Computed values

HSE06 gives Pb_Ga in Ga3Cu2La (space group P6/mmm, hexagonal) (1 in 18) a DOS near EF (about ±0.4 eV) of 0.275 states/eV per atom.
r2SCAN predicts that YAgSSe (space group P21) has a heat of formation of -1.51 eV per atom.
SevenNet-l3i5 (machine-learned potential) gives Sn_Al in Al2CS (space group P-4m2, tetragonal) (1 in 16) an energy of substitution of 1.30 eV.
r2SCAN predicts that SnZnBeGeP4 (space group I-4, tetragonal) (remark: doubtful) has an electron band mass of 0.26 m₀.
HSE06 predicts that Fe substituting for Cr in TaWCr2 (space group Fm-3m) (1 in 16) has a DOS near EF (about ±0.4 eV) of 0.499 states/eV per atom.
OFR2 gives a (010)-oriented surface of NaSO2Br (space group P2_1/m, monoclinic) (11.0 Å film) (remark: doubtful: it includes the strain energy of another functional's geometry) an E_surf of 0.14 J/m2.
r2SCAN predicts that ZnMg2Ba3 (space group P4/mmm, tetragonal) has a heat of formation of -0.08 eV per atom.
r2SCAN+D3(BJ) gives In_Cd (site 3 of 3) in CdI2 (cadmium(II) iodide) (space group P-3m1, trigonal) (1 in 12) an energy of substitution of 0.77 eV.
PBEsol predicts that PrGeSi (space group Imma, orthorhombic) has a heat of formation of -0.66 eV per atom.
HSE06 gives a neutral O vacancy (site 4 of 4) in MgMnVP2O8F2 (space group P-1) (30-atom cell) (remark: doubtful) a calculated widest gap in the density of states around EF of 1.345 eV.
LDA predicts that a free-standing 2D crystal of AcSbOSe2 (space group P4/nmm, tetragonal) (1 layer) has an E_vac − E_CBM of 5.12 eV.
LDA gives Hf substituting for Nb in TaNb2Mo5 (space group I4/mmm) (1 in 8) a DOS near EF (about ±0.4 eV) of 0.619 states/eV per atom.
PBEsol gives Cd_Zn in ReZnF6 (space group R-3, rhombohedral) (1 in 4) an energy of substitution of 0.52 eV.
HSE06 gives the (010) surface of Ca3Ga2Ge2 (space group Immm) (11.1 Å film) (remark: doubtful: it includes the strain energy of another functional's geometry) an E_surf of 1.00 J/m2.
LDA gives SrHN (space group Cmcm, orthorhombic) a calculated band gap of 1.08 eV.
PBEsol gives In4Pt3 (space group R-3m, rhombohedral) a DOS near EF (about ±0.4 eV) of 0.413 states/eV per atom.
vdW-DF3-opt1 gives AuK2Br4 (space group P4/mmm, tetragonal) a heat of formation of -1.32 eV per atom.
OFR2 predicts that RhY2Si2 (space group P4/mbm, tetragonal) (remark: doubtful: it includes the strain energy of another functional's geometry) has a heat of formation of -0.94 eV per atom.
r2SCAN+rVV10 predicts that TaMoIr4Co2 (space group Pm) has a DOS near EF (about ±0.4 eV) of 0.646 states/eV per atom.
HSE06 predicts that Mn substituting for Ti in Mg2TiO4 (space group P4122) (1 in 4) has a lattice parameter along the a axis of 5.949 Å, a c lattice constant of 8.355 Å, an average nearest-neighbor distance at the 6-coordinate dopant site of 1.914 Å and an atomic volume change ΔΩ/Ω0 of -1.079 %.
HSE06 gives a (11-20) film of NaAcTe2 (about 9 Å thick ({110} on the underlying cubic axes)) an E_vac − E_CBM of 2.53 eV.
SG4 predicts that a (100)-oriented surface of NiPt2Ta (space group Pmmn, orthorhombic) (11.0 Å film) (remark: doubtful: it includes the strain energy of another functional's geometry) has an E_surf of 2.40 J/m2.
HSE06 predicts that Ta_Ti (site 1 of 4) in Mo3Ti5 (space group Pmm2, orthorhombic) (1 in 20) has a DOS near EF (about ±0.4 eV) of 0.942 states/eV per atom.
HSE06 predicts that Sb_Ta in L12 Rh3Ta (1 in 8) has an energy of substitution of 1.36 eV.
r2SCAN gives a (010)-oriented surface of MoTa2Ti (space group Immm, orthorhombic) (4.6 Å film) a mean nearest-neighbor separation of 2.639 Å, a vertical distance between the film's topmost and bottommost nuclei of 2.161 Å and a smallest interatomic separation of 2.594 Å.
HSE06 predicts that a (100)-oriented surface of GaP (gallium(III) phosphide) (space group P4_2/mnm, tetragonal) (13.3 Å film) has an E_surf of 0.55 J/m2. Experimentally, GaP (F-43m) has a surface energy of 2.6 J/m² (single crystal, (100) face, indentation bend fracture).
r2SCAN+D3(BJ) predicts that neutral V_Au in AlAu2Sc (space group Fm-3m, cubic) (32-atom cell, from the pure elements) has a formation energy E_f of 1.20 eV.
r2SCAN+D3(BJ) predicts that Pb_In (site 6 of 6) in In6Te2Se3S (space group P3m1, trigonal) (1 in 18) has a net spin magnetic moment per cell of 0.989 μ_B and a largest single-site spin moment (m_max) of 0.173 μ_B.
r2SCAN predicts that Si_C in TaHfCN (space group P3m1, trigonal) (1 in 9) has a lattice parameter along the a axis of 3.143 Å, a c lattice constant of 5.483 Å, an average nearest-neighbor distance at the 6-coordinate dopant site of 2.408 Å and an atomic volume change ΔΩ/Ω0 of 3.038 %.
HSE06 predicts that a (110)-oriented surface of AlInScY (space group F-43m, cubic) (7.5 Å film) (remark: doubtful: it includes the strain energy of another functional's geometry) has an E_surf of 1.09 J/m2.
HSE06 gives ZnHgSSe (space group Pm, monoclinic) a calculated lowest direct bandgap of 0.982 eV.
r2SCAN predicts that Ir3Co3Ti2 (space group R-3m, rhombohedral) has a lattice parameter along the a axis of 5.305 Å, a c lattice constant of 12.73 Å, a density ρ of 13.63 g/cm3, a mean nearest-neighbor separation of 2.617 Å and an average bond length from Ir to its 12 closest atoms of 2.635 Å.